Compound  Space group  Case  Method  Remark  Result
HfTaZnGa  I-4m2  -  MS-B86bl  -  average volume per atom 16.7 Å³ per atom
In2B2NSb3  P3m1  -  LDA  -  formation energy per atom 0.27 eV/atom
RbGaO2  I-42d  -  SCAN  -  reciprocal of the direction-averaged inverse hole effective mass 3.624 m0
Ni10SnGe  C2/m  -  rev-vdW-DF2  -  magnetization M 0.14 μ_B/atom
TiCoAl  I4mm  -1% uniaxial strain along [001]  PBEsol  -  calculated band gap 0.00 eV
Ti3Pt3PbSi2  Imm2  -  r2SCAN  doubtful  effective mass of electrons 0.77 m0
Y4N3  I4/mmm  -  HSE06  -  average volume per atom 16.8 Å³ per atom
NbPd2Sn  Fm-3m  -  r2SCAN  -  density of states within about 0.2 eV of the Fermi energy 0.601 states/eV per atom; mean Fermi speed 4.174 10⁵ m/s